[RPBE ΔSCF on r2SCAN+rVV10 geometries] Ru(0001) surface with a 1/4 ML p(2×2) oxygen adlayer in hcp hollow sites, surface Ru atom (bonded to 9 Ru, and to O of the adsorbate; 1.2 Å below the adsorbate-free surface's top heavy atom) beside intact adsorbed Si(OEt)4, coverage 0.99 × 10¹⁴ cm⁻² (remark: its lab check passed, but had no case like this): Ru 3d5/2 binding energy (referenced to the Fermi level, calibrated to one measured line) = 279.61 eV, Ru 3d5/2 chemical shift referenced to the substrate's own Ru 3d5/2 line = -0.39 eV